Computed values

Within rev-vdW-DF2//r2SCAN+rVV10, Si(OEt)4 adsorbed on β-Si3N4(0001) with 6.0 OH and 6.0 NH per nm² (coverage 0.67 per nm², intact) (remark: not checked against measurements; the surface is metastable, as it has a lower form) is found to have an Ead (negative values indicate attraction to the surface) of -1.01 eV. Within DD-PBE0 on HSE06 geometries, N on As's site next to a vacancy of As in zinc-blende GaAs [F-43m] (charge 0, spin 1/2, about C1 symmetry, nucleus: Ga with 4 As at 2.45 to 2.46 Å, 4.09 Å from the atom with the most spin) (remark: this charge is never the stable one; the isotropic part lacks core polarization) is found to have an isotropic hyperfine parameter a(⁶⁹Ga) of 88.1 MHz and a b(⁶⁹Ga) (axial hf term, A∥ = a + 2b) of 4.77 MHz. Within transition-state theory on RPBE//r2SCAN+rVV10, the etch step (*O)SiF3 + H2(g) → *OH + SiHF3(g) (H2 breaking the last Si-O back bond; once the site has reacted with 2 HF) on α-cristobalite SiO₂ cut along the (101) plane and hydroxylated to 4.9 Q³ Si–OH groups per nm² (1.63 nm² surface cell) (remark: r2SCAN+rVV10 missed its lab check on barriers) is found to have a log10 of the reaction rate per free site in s⁻¹ from the gas phase at 1 Torr and 25 °C of -45.8, a log10 of the reaction rate per free site in s⁻¹ from the gas phase at 1 Torr and 250 °C of -25.2 and a log10 of the reaction rate per free site in s⁻¹ from the gas phase at 1 Torr and 600 °C of -14.3. Vac(Ga) in CuAu-I ordered InGaAs₂ (total magnetic moment 1 μB for q = -2 and 0 μB for q = -3) was studied in DD-r2SCAN, where its mass-weighted displacement ΔQ between charge states -2 and -3 equals 3.91 amu^½ Å and its largest atomic displacement between the -2 and -3 charge states equals 0.27 Å. the gas-phase reaction SiH3(OEt) → SiH3 + OEt was studied in a collision-limit estimate on ωB97M(2)//PBE0-D3(BJ) (remark: not checked against measurements), where its upper bound on log10(k∞/s⁻¹) at 200 °C equals -32.0, its upper bound on log10(k∞/s⁻¹) at 300 °C equals -23.1 and its upper bound on log10(k∞/s⁻¹) at 400 °C equals -16.8. Within r2SCAN+rVV10, wurtzite AlN with Mg on 33.3% of the cation sites and V on 16.7% of the cation sites (stress-free, one quasi-random Al24Mg16V8N48 cell) is found to have a mass density of 3.268 g/cm^3, an effective polar optical phonon frequency in the plane normal to c of 573 1/cm and an effective IR-active phonon frequency for E ∥ c of 506 1/cm. an adatom of Al on free-standing monolayer h-BN was studied in rev-vdW-DF2 (remark: not checked against measurements), where its binding energy of the free neutral atom to the sheet (positive if bound) equals 0.32 eV. the gas-phase dissociation MoMe⁻ → Mo + CH3⁻ was studied in ωB97M-V//ωB97X-D3(BJ) (remark: not checked against measurements), where its dissociation energy at 0 K equals 2.60 eV.